Relaxed structures from a DFT study of these cases:
- a Si vacancy with added 4 H near the interface of SiO2 on the polar faces of 4H-SiC
- a Si vacancy near the interface of SiO2 on the polar faces of 4H-SiC

They can include metastable forms and reference structures, such as a clean host or a free molecule. Learned potentials proposed many of the starting structures, and made any amorphous part.

A periodic cell (C91H12O63Si119, charge +2), relaxed in r2SCAN:
285
Lattice="11.0972 0 0 -0.4268 11.089 0 -0.8096 0.6209 25.9901" pbc="T T T"
C 4.066 4.634 0.492
C 4.933 1.633 0.632
C 3.179 7.626 0.621
C 10.852 0.111 0.744
C 7.961 1.04 0.719
C 1.888 2.381 0.742
C 0.975 5.3 0.71
C 6.163 6.863 0.689
C 8.282 9.024 0.692
C 2.319 10.558 0.74
C 10.014 3.05 0.764
C 7.034 3.888 0.763
C 9.185 6.064 0.801
C 0.187 8.288 0.788
C 5.306 9.815 0.769
Si 2.757 5.853 1.149
Si 3.627 2.898 1.214
Si 7.036 10.32 1.249
Si 6.596 2.174 1.329
Si 5.741 5.129 1.277
Si 7.857 7.319 1.337
Si 4.883 8.085 1.319
Si 1.899 8.818 1.324
Si 4.034 11.041 1.342
Si 1.461 0.66 1.358
Si 0.606 3.577 1.361
Si 8.739 4.315 1.371
Si -0.222 6.584 1.416
Si 9.987 9.498 1.359
Si 9.634 1.363 1.473
C 3.618 2.898 3.148
C 2.75 5.842 3.11
C 1.467 0.667 3.244
C 6.593 2.149 3.221
C 0.618 3.607 3.246
C 8.735 4.354 3.248
C 5.728 5.11 3.182
C 7.876 7.317 3.224
C 4.879 8.071 3.206
C 1.904 8.805 3.218
C 10.001 9.52 3.245
C 7.034 10.31 3.176
C 4.033 11.035 3.227
C 9.601 1.386 3.313
C -0.221 6.571 3.274
Si 6.17 0.427 3.838
Si 3.182 1.179 3.834
Si 5.308 3.385 3.821
Si 2.339 4.126 3.799
Si 7.438 5.591 3.834
Si 4.447 6.339 3.802
Si 1.498 7.071 3.829
Si 6.592 8.57 3.816
Si 3.605 9.306 3.844
Si 0.208 1.895 3.898
Si 8.297 2.629 3.867
Si 10.445 4.842 3.869
Si 9.582 7.803 3.867
Si 0.618 10.026 3.861
Si 8.726 10.749 3.876
C 6.166 0.415 5.741
C 3.177 1.174 5.746
C 5.309 3.379 5.731
C 2.338 4.127 5.722
C 7.439 5.592 5.735
C 4.449 6.341 5.715
C 1.492 7.074 5.734
C 6.588 8.563 5.725
C 3.603 9.304 5.747
C 0.195 1.898 5.782
C 8.293 2.627 5.755
C 10.441 4.849 5.757
C 9.583 7.806 5.759
C 0.617 10.029 5.766
C 8.721 10.753 5.766
Si 8.726 4.355 6.346
Si 5.724 5.11 6.336
Si -0.215 6.578 6.346
Si 7.863 7.325 6.337
Si 4.879 8.065 6.344
Si 1.475 0.67 6.383
Si 9.574 1.393 6.364
Si 6.582 2.136 6.354
Si 3.606 2.895 6.363
Si 0.636 3.63 6.362
Si 2.759 5.845 6.363
Si 1.904 8.798 6.369
Si 10.006 9.53 6.379
Si 7.013 10.277 6.371
Si 4.029 11.028 6.364
C 9.568 1.387 8.249
C 8.729 4.349 8.236
C 5.719 5.114 8.234
C -0.21 6.584 8.234
C 7.861 7.327 8.229
C 1.466 0.674 8.286
C 6.576 2.128 8.25
C 3.603 2.892 8.276
C 0.639 3.632 8.255
C 2.754 5.848 8.28
C 4.879 8.066 8.251
C 1.9 8.799 8.276
C 10.002 9.534 8.282
C 7.009 10.279 8.278
C 4.022 11.028 8.271
Si 10.038 3.097 8.832
Si 6.987 3.862 8.812
Si 9.171 6.1 8.785
Si 7.866 0.917 8.9
Si 4.873 1.661 8.909
Si 1.902 2.404 8.91
Si 4.025 4.613 8.902
Si 1.048 5.351 8.9
Si 6.155 6.834 8.853
Si 3.185 7.573 8.905
Si 0.192 8.301 8.886
Si 8.286 9.043 8.882
Si 5.295 9.789 8.884
Si 2.317 10.529 8.894
Si -0.676 11.266 8.895
C 9.177 6.095 10.641
C 10.051 3.075 10.707
C 6.978 3.862 10.672
C 7.86 0.917 10.833
C 4.866 1.671 10.849
C 1.895 2.413 10.834
C 4.027 4.622 10.83
C 1.046 5.352 10.836
C 6.163 6.839 10.777
C 3.197 7.586 10.836
C 0.181 8.298 10.798
C 8.271 9.026 10.817
C 5.28 9.8 10.785
C 2.302 10.536 10.795
C -0.691 11.267 10.806
Si 8.735 4.331 11.07
Si 7.891 7.259 11.254
Si 1.446 0.682 11.404
Si 6.59 2.183 11.42
Si 5.76 5.105 11.363
Si -0.264 6.569 11.396
Si 1.884 8.813 11.405
Si 9.993 9.538 11.39
Si 6.965 10.272 11.428
Si 3.999 11.024 11.424
Si 9.564 1.41 11.453
Si 3.586 2.912 11.49
Si 0.595 3.624 11.452
Si 2.762 5.866 11.458
Si 4.918 8.096 11.451
C 8.76 4.292 12.801
O 8.055 6.988 12.996
C 1.423 0.683 13.277
C 6.588 2.25 13.349
C 5.827 5.154 13.261
C -0.328 6.553 13.347
C 1.845 8.825 13.313
C 9.932 9.538 13.273
C 6.85 10.308 13.301
C 0.556 3.638 13.424
C 2.799 5.918 13.373
C 5.014 8.192 13.426
C 3.975 11.039 13.352
C 9.535 1.419 13.513
C 3.562 2.946 13.489
Si 7.642 5.357 13.723
Si 9.468 7.802 13.846
Si 6.106 0.537 13.909
Si 8.329 2.869 13.88
Si 10.192 4.79 13.854
Si 4.603 6.401 13.94
Si 1.405 7.098 13.918
Si 3.554 9.288 13.884
Si 0.543 10.056 13.899
Si 3.116 1.158 13.953
Si 0.196 1.885 14.015
Si 5.33 3.468 13.963
Si 8.59 10.724 13.953
Si 2.246 4.236 14.054
C 6.278 9.028 14.095
H 5.798 9.459 14.995
C 8.693 4.477 15.134
Si 7.777 8.541 15.246
H 1.261 7.21 15.37
O 5.966 0.595 15.528
O 8.325 10.111 15.494
O 2.96 0.85 15.594
O 5.526 3.683 15.588
O 4.747 6.204 15.566
O 0.552 10.217 15.557
O 0.466 1.708 15.679
O 1.981 4.527 15.67
O 3.352 9.192 15.748
H 3.211 10.143 15.98
Si 1.48 0.535 16.247
H 8.637 4.548 16.218
O 7.059 7.557 16.293
Si 5.187 4.959 16.526
H 7.505 6.921 16.863
Si 6.212 0.83 17.098
Si 2.407 5.144 17.112
O 2.485 6.783 17.094
H 10.441 1.85 17.163
O 7.443 1.848 17.293
Si 3.129 8.232 17.273
O 3.89 4.594 17.415
H 9.293 9.697 17.497
O 9.325 8.74 17.605
O 6.291 5.314 17.65
O 6.102 10.432 17.68
O 4.877 1.471 17.763
O 4.628 8.201 17.811
O 1.233 11.498 17.838
O 9.972 1.453 17.908
O 2.128 9.136 18.119
O 1.508 4.618 18.337
Si 8.6 2.148 18.392
O 8.772 3.762 18.52
O 8.984 6.453 18.636
Si 5.723 9.143 18.583
Si 8.63 8.024 18.887
O 7.017 8.259 18.926
Si 1.516 10.373 19.006
Si 4.566 2.247 19.166
O 3.001 2.626 19.269
Si 5.912 5.068 19.261
O 5.501 3.521 19.394
Si 8.744 5.077 19.48
Si 1.893 3.727 19.666
H 4.878 5.99 19.723
O 0.115 10.093 19.721
O 8.15 1.414 19.759
O 4.999 9.655 19.912
O 7.267 5.253 20.117
O 0.536 3.008 20.175
O 2.599 10.683 20.17
O 5.006 1.219 20.319
O 9.191 8.554 20.289
O 9.838 4.892 20.637
Si 4.154 10.797 20.672
O 2.448 4.678 20.874
Si -0.951 9.712 20.886
Si 8.669 1.168 21.279
Si -0.498 3.612 21.292
O 9.246 10.981 21.316
O 9.524 2.488 21.681
O 1.056 6.713 21.754
O -0.177 9.062 22.138
O 7.363 0.953 22.215
Si 1.664 5.266 22.181
O 4.59 10.643 22.211
O 0.432 4.218 22.488
Si 0.212 7.639 22.785
Si 5.649 11.529 23.087
O 9.97 6.805 23.195
O 2.547 5.523 23.504
O 5.211 1.565 23.813
O 8.836 4.461 24.076
O 1.159 7.889 24.073
O 4.115 3.702 24.208
O 2.622 1.585 24.35
O 9.753 2.027 24.289
O 5.093 5.992 24.301
O 3.948 8.188 24.259
O 6.684 8.252 24.262
O 2.384 10.112 24.312
O 8.723 10.365 24.318
O 6.183 10.667 24.324
O 0.002 11.247 24.312
Si 9.587 5.878 24.461
Si 3.694 5.178 24.601
Si 4.073 2.207 24.738
Si 5.332 7.515 24.809
Si 2.456 8.563 24.765
Si 7.332 9.664 24.831
Si 1.501 11.319 24.885
Si 9.635 11.626 24.87
Si 8.795 3.123 25.025
O 7.439 2.146 25.31
O -0.096 5.66 25.272
O 8.544 6.763 25.342
H 0.997 3.012 25.636
H 6.256 4.498 25.658
H -0.643 8.863 25.682
H 4.461 10.443 25.666

A periodic cell (C91H12O63Si119, charge +2, net moment 2 μB), relaxed in r2SCAN:
285
Lattice="11.0972 0 0 -0.4268 11.089 0 -0.8096 0.6209 25.9901" pbc="T T T"
C 4.043 4.621 0.503
C 4.913 1.619 0.641
C 3.156 7.611 0.633
C 7.939 1.025 0.732
C 0.952 5.285 0.723
C 6.141 6.848 0.699
C 8.258 9.012 0.699
C 2.298 10.543 0.749
C 10.831 0.097 0.754
C 1.866 2.366 0.751
C 9.993 3.036 0.776
C 7.012 3.874 0.774
C 9.162 6.05 0.812
C 0.164 8.273 0.798
C 5.285 9.8 0.776
Si 3.605 2.883 1.226
Si 2.734 5.838 1.166
Si 6.575 2.16 1.343
Si 5.72 5.115 1.292
Si 7.835 7.306 1.349
Si 4.861 8.07 1.332
Si 1.876 8.803 1.337
Si 7.013 10.306 1.264
Si 1.44 0.645 1.369
Si 0.585 3.562 1.375
Si 8.716 4.301 1.385
Si -0.246 6.569 1.429
Si 9.964 9.484 1.371
Si 4.013 11.026 1.353
Si 9.612 1.349 1.487
C 2.726 5.826 3.123
C 6.569 2.135 3.233
C 3.595 2.882 3.158
C 5.705 5.095 3.193
C 7.852 7.303 3.234
C 4.855 8.056 3.216
C 1.88 8.79 3.229
C 7.01 10.295 3.188
C 4.01 11.02 3.236
C 1.444 0.652 3.253
C 9.577 1.371 3.325
C 0.594 3.592 3.257
C 8.711 4.339 3.26
C -0.246 6.555 3.285
C 9.976 9.505 3.255
Si 3.159 1.162 3.847
Si 5.284 3.37 3.834
Si 2.315 4.108 3.812
Si 7.414 5.577 3.848
Si 4.423 6.324 3.816
Si 1.472 7.056 3.843
Si 6.568 8.555 3.83
Si 6.145 0.412 3.852
Si 0.186 1.879 3.911
Si 8.273 2.615 3.882
Si 10.42 4.827 3.884
Si 9.558 7.788 3.881
Si 3.581 9.291 3.857
Si 0.594 10.011 3.871
Si 8.701 10.734 3.889
C 5.283 3.364 5.742
C 2.314 4.107 5.731
C 7.414 5.578 5.747
C 4.425 6.326 5.726
C 1.464 7.057 5.746
C 6.562 8.548 5.736
C 6.14 0.4 5.752
C 3.154 1.157 5.758
C 0.172 1.881 5.792
C 8.268 2.614 5.769
C 10.415 4.833 5.77
C 9.557 7.791 5.771
C 3.578 9.288 5.758
C 0.591 10.015 5.773
C 8.695 10.738 5.777
Si 1.452 0.653 6.395
Si 9.551 1.379 6.377
Si 6.555 2.122 6.368
Si 3.583 2.876 6.378
Si 0.611 3.612 6.373
Si 8.699 4.344 6.366
Si 5.7 5.094 6.353
Si 2.733 5.826 6.37
Si -0.245 6.562 6.364
Si 7.836 7.31 6.356
Si 4.855 8.05 6.361
Si 1.876 8.784 6.379
Si 9.98 9.516 6.391
Si 6.986 10.261 6.386
Si 4.006 11.01 6.38
C 5.693 5.096 8.247
C 7.83 7.315 8.242
C 1.445 0.655 8.299
C 9.547 1.376 8.26
C 6.547 2.114 8.26
C 3.58 2.871 8.29
C 0.612 3.612 8.264
C 8.699 4.341 8.255
C 2.725 5.823 8.278
C -0.245 6.566 8.253
C 4.851 8.048 8.267
C 1.869 8.785 8.28
C 9.976 9.52 8.289
C 6.981 10.265 8.288
C 3.998 11.008 8.288
Si 10.007 3.091 8.845
Si 6.959 3.844 8.834
Si 9.129 6.096 8.824
Si 7.84 0.906 8.899
Si 4.849 1.638 8.932
Si 1.877 2.385 8.92
Si 4 4.594 8.912
Si 1.021 5.33 8.903
Si 6.131 6.816 8.88
Si 3.147 7.549 8.897
Si 0.162 8.286 8.895
Si 8.26 9.029 8.897
Si 5.272 9.771 8.908
Si 2.297 10.509 8.912
Si -0.698 11.25 8.904
C 10.018 3.077 10.72
C 6.949 3.837 10.695
C 9.126 6.099 10.685
C 7.841 0.917 10.819
C 1.872 2.392 10.846
C 4 4.596 10.837
C 1.017 5.325 10.832
C 6.128 6.816 10.791
C 3.135 7.549 10.804
C 0.15 8.281 10.804
C 8.253 9.025 10.812
C 5.265 9.774 10.822
C 2.287 10.512 10.82
C -0.706 11.255 10.819
C 4.843 1.638 10.876
Si 8.695 4.334 11.107
Si 1.434 0.661 11.415
Si 9.544 1.408 11.44
Si 6.566 2.154 11.448
Si 0.569 3.605 11.449
Si 5.734 5.08 11.389
Si -0.293 6.541 11.386
Si 7.841 7.276 11.384
Si 4.849 8.048 11.427
Si 1.856 8.784 11.415
Si 9.967 9.525 11.392
Si 6.971 10.264 11.418
Si 3.567 2.888 11.501
Si 2.729 5.832 11.456
Si 3.985 10.988 11.479
C 8.712 4.298 12.838
C 1.427 0.665 13.31
C 5.783 5.068 13.281
C -0.315 6.51 13.32
C 7.908 7.182 13.308
C 4.657 7.992 13.29
C 1.818 8.79 13.307
C 9.962 9.534 13.303
C 7.007 10.486 13.261
C 6.574 2.181 13.394
C 0.532 3.612 13.438
C 2.743 5.842 13.388
C 3.97 10.979 13.421
C 9.546 1.428 13.465
C 3.543 2.909 13.491
H 7.111 7.837 13.679
Si 7.602 5.378 13.812
Si 9.56 7.788 13.777
Si 0.171 1.87 13.946
Si 8.31 2.85 13.897
Si 10.154 4.762 13.867
Si 4.537 6.287 13.935
Si 1.392 7.061 13.902
Si 0.572 10.027 13.89
Si 8.676 10.751 13.944
Si 6.103 0.444 13.985
Si 3.125 1.142 13.978
Si 5.31 3.41 13.977
Si 3.505 9.226 14.038
Si 2.217 4.181 14.062
C 8.686 4.37 15.171
H 1.184 7.163 15.361
O 6.034 0.445 15.605
O 2.898 1.006 15.625
O 5.496 3.629 15.613
O 4.838 6.199 15.572
O 9.545 7.91 15.566
O 0.599 10.158 15.568
O 8.652 10.462 15.594
O 0.365 1.601 15.74
O 1.963 4.472 15.686
O 3.292 8.972 15.667
H -0.684 7.823 15.999
O 7.008 8.462 15.977
Si 1.544 0.439 16.281
H 8.659 4.41 16.258
Si 8.456 9.052 16.323
H 6.612 7.675 16.368
H -0.348 1.783 16.476
Si 5.187 4.921 16.533
Si 6.244 0.794 17.148
Si 2.399 5.143 17.105
O 2.463 6.763 17.09
Si 3.103 8.259 17.123
O 7.542 1.771 17.268
O 3.878 4.584 17.418
O 4.939 1.544 17.749
O 6.27 5.319 17.667
O 10.092 1.781 17.825
O 4.587 8.229 17.765
O 8.997 8.989 17.814
O 6.118 10.474 17.902
O 1.164 11.464 17.881
O 2.1 9.099 18.09
O 1.49 4.601 18.327
Si 8.596 2.222 18.392
H -0.303 1.971 18.472
O 8.674 3.826 18.564
Si 5.601 9.126 18.647
O 8.981 6.522 18.734
Si 8.454 8.029 19.031
O 6.845 8.144 18.983
Si 1.48 10.282 19.011
Si 4.562 2.255 19.165
O 2.985 2.617 19.262
Si 5.867 5.091 19.275
O 5.483 3.533 19.452
Si 8.69 5.13 19.539
O 8.24 1.424 19.743
Si 1.885 3.728 19.655
H 4.811 5.997 19.714
O 0.06 9.985 19.704
O 4.857 9.569 19.985
O 0.489 3.009 20.13
O 7.209 5.32 20.155
O 2.51 10.666 20.202
O 4.963 1.173 20.282
O 9.037 8.596 20.398
O 9.804 4.896 20.667
Si 4.069 10.778 20.699
O 2.429 4.66 20.872
Si -0.988 9.696 20.917
Si 8.673 1.172 21.296
Si -0.518 3.617 21.301
O 9.286 11.016 21.342
O 9.508 2.5 21.704
O 1.031 6.694 21.757
O -0.202 9.033 22.149
O 7.336 0.94 22.178
Si 1.659 5.258 22.187
O 4.53 10.675 22.234
O 0.439 4.19 22.479
Si 0.191 7.613 22.802
Si 5.627 11.536 23.088
O 9.949 6.777 23.202
O 2.537 5.521 23.504
O 5.219 1.586 23.824
O 8.82 4.441 24.084
O 1.14 7.862 24.083
O 4.073 3.689 24.214
O 2.62 1.554 24.35
O 9.729 2.01 24.295
O 5.076 5.975 24.312
O 3.925 8.168 24.27
O 6.659 8.242 24.271
O 2.354 10.086 24.318
O 8.705 10.35 24.324
O 6.172 10.66 24.306
O -0.016 11.24 24.319
Si 9.563 5.859 24.477
Si 3.674 5.168 24.617
Si 4.059 2.196 24.75
Si 5.311 7.5 24.823
Si 2.435 8.541 24.781
Si 7.311 9.654 24.839
Si 1.483 11.3 24.896
Si 9.616 11.611 24.883
Si 8.776 3.106 25.04
O 7.423 2.127 25.322
O -0.118 5.647 25.283
O 8.516 6.744 25.35
H 0.974 2.998 25.645
H 6.235 4.483 25.67
H -0.667 8.848 25.692
H 4.441 10.427 25.673

A periodic cell (C91H12O63Si119), relaxed in r2SCAN:
285
Lattice="11.0972 0 0 -0.4268 11.089 0 -0.8096 0.6209 25.9901" pbc="T T T"
C 4.04 4.622 0.505
C 4.911 1.619 0.643
C 3.152 7.612 0.636
C 7.937 1.027 0.735
C 0.95 5.286 0.727
C 6.138 6.849 0.702
C 8.255 9.014 0.7
C 10.828 0.098 0.758
C 1.863 2.367 0.753
C 9.991 3.037 0.778
C 7.009 3.875 0.776
C 9.159 6.051 0.814
C 0.161 8.274 0.8
C 5.282 9.801 0.778
C 2.296 10.544 0.752
Si 3.602 2.882 1.235
Si 2.731 5.838 1.176
Si 5.717 5.115 1.3
Si 4.858 8.072 1.341
Si 1.872 8.804 1.346
Si 7.01 10.307 1.274
Si 1.437 0.647 1.378
Si 6.573 2.161 1.351
Si 0.583 3.563 1.383
Si 8.713 4.303 1.393
Si -0.249 6.57 1.436
Si 7.832 7.307 1.357
Si 9.961 9.485 1.379
Si 4.011 11.027 1.362
Si 9.609 1.351 1.494
C 2.724 5.827 3.124
C 6.567 2.135 3.234
C 3.594 2.882 3.159
C 5.702 5.096 3.195
C 7.85 7.304 3.234
C 4.853 8.057 3.218
C 1.878 8.79 3.23
C 7.007 10.296 3.189
C 4.008 11.02 3.237
C 1.442 0.653 3.255
C 9.575 1.372 3.326
C 0.592 3.593 3.258
C 8.709 4.34 3.261
C -0.249 6.556 3.286
C 9.973 9.506 3.256
Si 5.282 3.372 3.845
Si 2.313 4.109 3.823
Si 4.422 6.326 3.828
Si 6.565 8.556 3.843
Si 6.143 0.413 3.864
Si 3.158 1.163 3.858
Si 0.183 1.879 3.921
Si 8.271 2.616 3.893
Si 10.418 4.828 3.894
Si 7.411 5.579 3.859
Si 1.469 7.057 3.854
Si 9.555 7.789 3.892
Si 3.579 9.291 3.869
Si 0.591 10.012 3.882
Si 8.699 10.735 3.9
C 5.281 3.366 5.742
C 2.312 4.108 5.731
C 7.412 5.58 5.747
C 4.423 6.328 5.728
C 1.462 7.058 5.747
C 6.56 8.549 5.737
C 6.139 0.401 5.753
C 3.153 1.157 5.759
C 0.171 1.881 5.792
C 8.267 2.615 5.769
C 10.413 4.833 5.77
C 9.554 7.792 5.772
C 3.576 9.288 5.759
C 0.589 10.015 5.773
C 8.693 10.739 5.777
Si 1.45 0.653 6.409
Si 9.549 1.378 6.39
Si 6.553 2.122 6.381
Si 3.581 2.877 6.391
Si 0.61 3.612 6.386
Si 8.696 4.344 6.378
Si 5.697 5.096 6.368
Si 2.732 5.827 6.385
Si -0.247 6.563 6.378
Si 7.833 7.312 6.373
Si 4.853 8.052 6.381
Si 1.875 8.784 6.394
Si 9.978 9.517 6.406
Si 6.983 10.261 6.404
Si 4.005 11.01 6.398
C 5.692 5.099 8.248
C 7.827 7.318 8.245
C 1.444 0.655 8.298
C 9.546 1.375 8.258
C 6.545 2.115 8.257
C 3.579 2.872 8.29
C 0.611 3.612 8.264
C 8.698 4.341 8.252
C 2.724 5.824 8.276
C -0.247 6.566 8.252
C 4.85 8.05 8.269
C 1.868 8.785 8.277
C 9.974 9.52 8.289
C 6.979 10.266 8.289
C 3.999 11.007 8.289
Si 6.956 3.844 8.846
Si 9.126 6.099 8.836
Si 7.838 0.906 8.922
Si 4.849 1.637 8.946
Si 1.877 2.385 8.932
Si 10.005 3.089 8.856
Si 3.999 4.596 8.927
Si 1.021 5.332 8.916
Si 6.126 6.821 8.907
Si 3.147 7.55 8.922
Si 0.162 8.288 8.909
Si 8.255 9.033 8.922
Si 5.274 9.769 8.943
Si 2.298 10.507 8.925
Si -0.701 11.25 8.917
C 10.018 3.074 10.719
C 6.947 3.836 10.694
C 9.125 6.098 10.685
C 7.838 0.91 10.807
C 1.872 2.39 10.845
C 3.999 4.597 10.838
C 1.018 5.324 10.83
C 6.125 6.818 10.798
C 3.142 7.55 10.799
C 0.15 8.28 10.801
C 8.252 9.027 10.816
C 5.269 9.771 10.828
C 2.287 10.509 10.817
C -0.707 11.255 10.818
C 4.843 1.638 10.871
Si 8.694 4.333 11.109
Si 1.436 0.654 11.419
Si 5.736 5.087 11.403
Si -0.294 6.541 11.392
Si 7.834 7.281 11.403
Si 1.863 8.775 11.426
Si 9.96 9.523 11.403
Si 9.53 1.401 11.454
Si 6.574 2.145 11.458
Si 3.571 2.886 11.507
Si 0.569 3.606 11.454
Si 2.733 5.843 11.472
Si 4.854 8.054 11.524
Si 6.969 10.262 11.514
Si 3.996 10.978 11.489
C 8.713 4.294 12.835
C 1.433 0.66 13.307
C 5.775 5.074 13.284
C -0.315 6.51 13.316
C 7.912 7.17 13.315
C 4.761 8.013 13.329
C 1.819 8.79 13.31
C 9.959 9.539 13.298
C 6.996 10.372 13.305
C 6.57 2.18 13.391
C 0.534 3.608 13.433
C 2.736 5.825 13.394
C 3.981 10.969 13.404
C 9.552 1.426 13.463
C 3.545 2.901 13.484
H 7.097 7.838 13.636
Si 7.597 5.378 13.8
Si 9.552 7.794 13.76
Si 6.165 0.38 13.939
Si 0.167 1.864 13.921
Si 8.308 2.838 13.881
Si 10.153 4.76 13.86
Si 4.543 6.358 13.906
Si 1.397 7.06 13.891
Si 0.571 10.014 13.878
Si 8.605 10.736 13.912
Si 3.149 1.121 13.962
Si 5.316 3.408 13.961
Si 2.222 4.178 14.048
Si 3.571 9.167 13.991
C 8.686 4.363 15.161
H 1.171 7.156 15.353
O 6.028 0.471 15.579
O 2.91 1 15.617
O 5.484 3.614 15.609
O 4.818 6.192 15.57
O 9.549 7.915 15.557
O 0.599 10.151 15.565
O 8.686 10.497 15.6
O 0.383 1.604 15.73
O 1.972 4.449 15.689
O 3.287 8.957 15.651
H -0.662 7.871 15.96
O 7.011 8.494 16.053
H 8.662 4.404 16.248
H 6.681 7.603 16.203
Si 1.555 0.43 16.255
Si 8.474 9.079 16.295
H -0.35 1.754 16.422
Si 5.177 4.918 16.506
Si 6.228 0.801 17.11
Si 2.409 5.136 17.09
O 2.461 6.753 17.102
Si 3.108 8.251 17.09
O 7.515 1.792 17.281
O 3.886 4.578 17.431
O 6.273 5.299 17.649
O 4.924 1.543 17.744
O 10.067 1.734 17.834
O 4.576 8.223 17.776
O 9.028 9.002 17.798
O 6.105 10.494 17.895
O 1.174 11.464 17.866
O 2.101 9.085 18.079
O 1.497 4.597 18.326
Si 8.587 2.215 18.387
H -0.315 1.909 18.465
O 8.697 3.818 18.57
Si 5.614 9.127 18.611
O 8.989 6.523 18.725
Si 8.47 8.041 18.994
O 6.862 8.16 18.983
Si 1.497 10.28 18.981
Si 4.566 2.255 19.155
Si 5.865 5.088 19.245
O 2.988 2.611 19.285
O 5.48 3.534 19.462
Si 8.688 5.134 19.523
Si 1.889 3.73 19.648
H 4.818 5.998 19.697
O 0.084 10.001 19.71
O 8.222 1.436 19.753
O 4.894 9.57 19.976
O 0.492 3.017 20.138
O 7.206 5.318 20.136
O 2.533 10.659 20.178
O 4.976 1.178 20.281
O 9.061 8.59 20.374
O 9.791 4.901 20.672
Si 4.09 10.774 20.671
O 2.425 4.662 20.877
Si -0.98 9.698 20.896
Si 8.673 1.173 21.29
Si -0.524 3.623 21.293
O 9.282 11.012 21.333
O 9.515 2.496 21.709
O 1.031 6.699 21.762
O -0.209 9.038 22.147
O 7.344 0.943 22.192
Si 1.653 5.258 22.185
O 4.534 10.674 22.22
O 0.427 4.199 22.481
Si 0.187 7.621 22.798
Si 5.624 11.533 23.078
O 9.947 6.782 23.207
O 2.53 5.515 23.508
O 5.212 1.58 23.823
O 8.819 4.442 24.087
O 1.136 7.87 24.082
O 4.075 3.689 24.218
O 9.73 2.013 24.302
O 5.068 5.978 24.313
O 3.92 8.17 24.273
O 6.653 8.243 24.275
O 2.352 10.09 24.324
O 8.699 10.355 24.328
O 6.164 10.658 24.302
O -0.019 11.241 24.324
O 2.617 1.556 24.354
Si 9.563 5.862 24.48
Si 3.668 5.167 24.621
Si 4.058 2.194 24.754
Si 5.305 7.501 24.829
Si 2.43 8.544 24.787
Si 7.304 9.658 24.843
Si 1.48 11.302 24.904
Si 9.613 11.613 24.89
Si 8.775 3.108 25.046
O 7.42 2.13 25.323
O -0.119 5.651 25.284
O 8.513 6.744 25.351
H 0.972 2.999 25.648
H 6.233 4.483 25.672
H -0.67 8.85 25.694
H 4.439 10.429 25.676
